Computed values

| Crystal | Symmetry | System | Method | Frequency of the lowest Γ-point optical mode (negative values denote imaginary frequencies) [1/cm] |
|---|---|---|---|---|
| tetragonal MgSnBi2 | #123 | - | PET-OMat-S (machine-learned potential) | 29.52 |
| tetragonal In5P2AsSb2 | #119 | - | PET-OMAD-S+D3(BJ) (machine-learned potential) | 30.05 |
| InBAsSb | P4/mmm | - | optB88-vdW | -313.1 |
| monoclinic WSbS5 | #15 | - | PBEsol | -80.84 |
| trigonal SrLaPt2P2 | #164 | - | PBEsol | 70.79 |
| rhombohedral HgMgSeTe | #160 | - | r²SCAN | 24.24 |
| SbCl5 | P21/c | at 2 GPa | rVV10 | 31.09 |
| monoclinic Sn2Ge2As3P | #5 | - | MACE-MPA-0 (machine-learned potential) | 29.81 |
| ZrTlAl2 | P4/mmm | - | HSE06 | 93.24 |
| rhombohedral Pb4Sn4SeTe7 | #160 | - | MACE-MPA-0 (machine-learned potential) | 19.54 |
| monoclinic In2Ga2Sb3As | #6 | - | PET-MAD-S 1.6 (machine-learned potential) | 37.67 |
| trigonal MoVGaC | #164 | - | PBEsol | 92.50 |